First-principles data

Within HSE, the (11-20) face of AlBiS2 [R-3m, No. 166] (5.2 Å thick film) is found to have a computed E_gap of 0.15 eV.
Within r²SCAN, the (100) surface of Hf2ZrC3 [I4/mmm] (9.8 Å film) is found to have a surface energy of 3.68 J m-2.
The (101) face of RhPt5Pd4 [P4/mmm, No. 123] (10.9 Å thick film) was studied in HSE, where its workfunction equals 4.96 eV.
Within HSE12s, the (110) face of IrCo2Ga [F-43m, No. 216] (6.2 Å thick film) is found to have a magnetization M of 1.11 μB per atom.
The (101) surface of Rb2TeCl2Br4 [I4/m] (18.3 Å film) was studied in HSE, where its electron affinity equals 3.47 eV.
A neutral Pt vacancy in YPt2Cu [P4/mmm] (32-atom cell, from the pure elements) was studied in HSE (remark: doubtful: it includes the strain energy of another functional's geometry), where its energy of formation equals 2.32 eV.
Within PET-OMat-S (machine-learned potential), Sb substituting for Pt in PtTe5 [Cmmm] (1 in 6) is found to have an energy of substitution of 0.99 eV.
Within OFR2, TaAsO5 [P4/n, No. 85] (remark: doubtful) is found to have a direction-averaged hole mass mh (harmonic mean) of 2.688 mₑ.
Within r²SCAN, CeMo2CSi2 [P4/mmm, No. 123] is found to have an electronic density of states near the Fermi level (within about 0.4 eV) of 1.183 states/eV per atom.
Within MS2, YbNi2P2 [Fmmm] is found to have an electronic density of states near the Fermi level (within about 0.4 eV) of 0.488 states/eV per atom.
The (100) face of Cd4SnS5 [I4/mmm, No. 139] (7.7 Å thick film) was studied in HSE (remark: doubtful: it includes the strain energy of another functional's geometry), where its surface energy equals 0.39 J m-2.
Within GGA-PBEsol, K2HfHF5 [Amm2, No. 38] (remark: doubtful) is found to have a direction-averaged hole mass mh (harmonic mean) of 7.283 mₑ.
Within r2SCAN+SOC, a neutral Nb-on-Ir antisite in TaNb5Ir2 [P-4m2] (32-atom cell) is found to have an electronic density of states near the Fermi level (within about 0.4 eV) of 0.660 states/eV per atom.
Zr2Ir3Ni3 [Pmmm, No. 47] was studied in HSE, where its bulk elastic modulus equals 236 GPa.
A neutral Te interstitial in Cd2STe [P3m1] (36-atom cell) was studied in MS2, where its computed largest energy gap near the Fermi level equals 0.416 eV and its computed energy separation between the highest filled and lowest empty states equals 0.416 eV.
WMoS2Se2 [C2/m, No. 12] was studied in rVV10, where its average volume per atom equals 20.1 Å³ per atom.